Calculated properties

| Compound | Space group | System | Theory | Result |
|---|---|---|---|---|
| Nb2W3Mo2 | R-3m | neutral W vacancy (next to 1 Mo, 3 Nb and 4 W), 28-atom cell, from the pure elements | r²SCAN | formation energy 4.33 eV |
| (1 1 0)-oriented orthorhombic In2Pd3Sb surface | Cmcm, orthorhombic | 12.2 Å film | r²SCAN | specific surface energy 0.93 J/m2 |